Computed values

[a dielectric-dependent hybrid + spin-orbit coupling] β-(InxGa1−x)2O3 (x = 0.125)/β-(InxGa1−x)2O3 (x = 0.25) heterostructure grown on β-In0.5Ga1.5O3(−201) (remark: this method failed a lab check: barrier for holes): valence band step from β-In0.5Ga1.5O3 to β-In0.25Ga1.75O3 = -0.119 eV
[a dielectric-dependent hybrid + spin-orbit coupling] β-AlGaO3/β-(AlxGa1−x)2O3 (x = 0.125) heterostructure grown on β-Ga2O3(001) (remark: this method failed a lab check: barrier for holes): valence band step from β-Al0.25Ga1.75O3 to β-AlGaO3 = -0.093 eV
[a dielectric-dependent hybrid + spin-orbit coupling] Ca0.5Pb0.5Hf0.25Ti0.75O3/BiGa0.75Sc0.25O3 on BaTiO3(001): valence band step from BiGa0.75Sc0.25O3 to Ca0.5Pb0.5Hf0.25Ti0.75O3 = 0.312 eV, calculated band gap of Ca0.5Pb0.5Hf0.25Ti0.75O3 = 2.417 eV, calculated band gap of BiGa0.75Sc0.25O3 = 3.126 eV
[HSE06 + spin-orbit coupling] GaAs0.25Sb0.75/In0.9375Ga0.0625P0.3125Sb0.6875 on GaSb(001): valence band step from In0.9375Ga0.0625P0.3125Sb0.6875 to GaAs0.25Sb0.75 = -0.039 eV, calculated band gap of GaAs0.25Sb0.75 = 0.325 eV
[a dielectric-dependent hybrid + spin-orbit coupling] La0.5Y0.5Al0.5Ga0.5O3/AgNbO3 heterostructure grown on LSAT(001): valence band step from AgNbO3 to La0.5Y0.5Al0.5Ga0.5O3 = -1.215 eV, calculated band gap of La0.5Y0.5Al0.5Ga0.5O3 = 7.044 eV, calculated band gap of AgNbO3 = 2.043 eV
[a dielectric-dependent hybrid + spin-orbit coupling] β-(AlxIn1−x)2O3 (x = 0.75)/β-(InxGa1−x)2O3 (x = 0.125) heterostructure grown on β-Al1.5In0.5O3(001) (remark: this method failed a lab check: barrier for holes): valence band step from β-In0.25Ga1.75O3 to β-Al1.5In0.5O3 = -0.295 eV
[HSE06 + spin-orbit coupling] AlxGa1−xN (x = 0.4375)/AlxGa1−xN (x = 0.625) heterostructure grown on AlN(10−10) (remark: this method failed a lab check: barrier for holes): valence band step from Al0.625Ga0.375N to Al0.4375Ga0.5625N = 0.145 eV
[a dielectric-dependent hybrid + spin-orbit coupling] CaHfO3/LaGa0.5In0.5O3 on K0.5Ag0.5TaO3(001): valence band step from LaGa0.5In0.5O3 to CaHfO3 = -0.371 eV, calculated band gap of CaHfO3 = 6.713 eV, calculated band gap of LaGa0.5In0.5O3 = 5.432 eV
[a dielectric-dependent hybrid + spin-orbit coupling] β-(AlxGa1−x)2O3 (x = 0.625)/β-(AlxGa1−x)2O3 (x = 0.375) heterostructure grown on β-Ga2O3(010) (remark: this method failed a lab check: barrier for holes): valence band step from β-Al0.75Ga1.25O3 to β-Al1.25Ga0.75O3 = -0.069 eV
[a dielectric-dependent hybrid + spin-orbit coupling] BaZrO3/Sr0.5Pb0.5Zr0.25Hf0.75O3 heterostructure grown on Sr0.5Pb0.5Zr0.25Hf0.75O3(001): valence band step from Sr0.5Pb0.5Zr0.25Hf0.75O3 to BaZrO3 = -1.124 eV, calculated band gap of BaZrO3 = 5.287 eV, calculated band gap of Sr0.5Pb0.5Zr0.25Hf0.75O3 = 4.312 eV
[a dielectric-dependent hybrid + spin-orbit coupling] β-Ga2O3/β-Al0.75In0.5Ga0.75O3 heterostructure grown on β-Ga2O3(001) (remark: this method failed a lab check: barrier for holes): valence band step from β-Al0.75In0.5Ga0.75O3 to β-Ga2O3 = -0.112 eV
[HSE06 + spin-orbit coupling] AlxGa1−xN (x = 0.375)/InxAl1−xN (x = 0.125) heterostructure grown on GaN(10−10) (remark: this method failed a lab check: barrier for holes): valence band step from In0.125Al0.875N to Al0.375Ga0.625N = 0.168 eV